a-Si3N4 with 4.3 NH2/nm² and 4.3 NH/nm², reaction [C6H4N3]* + Hf(NMe2)4 → NMe2* + [C6H4N3]Hf(NMe2)3 (Hf(NMe2)4 = tetrakis(dimethylamido)hafnium) at a full inhibitor layer of benzotriazole (bound by benzotriazole + NH2* → C6H4N3* + NH3; 3.4 per nm²), less one molecule per cell,, lateral cell area 1.16 nm², under 10 Pa of gas by transition-state theory on HSE06-D3(BJ)//r2SCAN+rVV10 (remark: not checked against measurements; from a constrained structure, not a true saddle; its edge-sharing tetrahedra may be unusually reactive; one patch of a glass that a learned potential made; the slab has a lower form; the top may be a constrained point on the way into the layer; with estimated vibrations) => log10 of the first-order rate constant for reaction of the adsorbed species, in s⁻¹, at 250 °C -10.2
amorphous SiO2 with 4.1 OH per 100 Å² of surface, reaction O-[C3H9Si]* + Hf(OtBu)4 → O-Hf(OtBu)3* + [C3H9Si]OtBu (Hf(OtBu)4 = tetrakis(tert-butoxo)hafnium) at a full inhibitor layer of (dimethylamino)trimethylsilane (bound by SiMe3(NMe2) + H* → SiC3H9* + C2H7N; 2.8 per nm²), lateral cell area 1.45 nm², under 10 Pa of gas by transition-state theory on rev-vdW-DF2//r2SCAN+rVV10 (remark: not checked against measurements; one patch of a glass that a learned potential made; the slab has a lower form; with estimated vibrations) => log10 of the first-order rate constant for reaction of the adsorbed species, in s⁻¹, at 250 °C -20.5